compound, case, functional, remark, wave number (harmonic) [cm-1], harmonic frequency of the deuterated isotopologue (D replacing H) [cm-1]
uncovered (111) face of iridium, "band of the Hf-N stretch of N bonded to two C, Hf and Ir (mixed with the skeletal bend at N bonded to two C, Hf and Ir; one mode per cell) at the reacting site after the step Hf(NMe2)4 → Hf(NMe2)3* + NMe2*, 1.0 nm² cell", r2SCAN+rVV10, such values missed their lab check in r2SCAN+rVV10; the product may have lower forms, 528, 466